DFT results

compound, system, theory, remark, result
gaseous Ir(acac)(CO), name: (acetylacetonato)(carbonyl)iridium, ωB97X-D3(BJ), -, shortest distance from the central iridium atom to a ligand oxygen atom 1.952 Å; center-to-ligand d_max(Ir–O) 2.015 Å; distance from central Ir to ligand C 1.833 Å; minimum bond angle θ(C–Ir–O) 90 degrees; maximum bond angle θ(C-Ir-O) 175 degrees; angle between two Ir–O bonds 94 degrees
gaseous IrO2(OH)2, name: dihydroxodioxoiridium, ωB97X-D3(BJ), -, shortest distance from the central iridium atom to a ligand oxygen atom 1.702 Å; center-to-ligand d_max(Ir–O) 1.907 Å; smallest O–Ir–O bond angle 79 degrees; maximum bond angle θ(O-Ir-O) 116 degrees
gaseous Ir(O2CH)⁻, "doublet, rearranged, anion of: (formato)iridium", ωB97X-D3(BJ), a ground state's spin is unsure, shortest Ir–O interatomic distance 1.982 Å
gaseous IrO3, name: iridium trioxide, ωB97X-D3(BJ), -, shortest distance from the central iridium atom to a ligand oxygen atom 1.677 Å; center-to-ligand d_max(Ir–O) 1.710 Å; smallest O–Ir–O bond angle 111 degrees; maximum bond angle θ(O-Ir-O) 125 degrees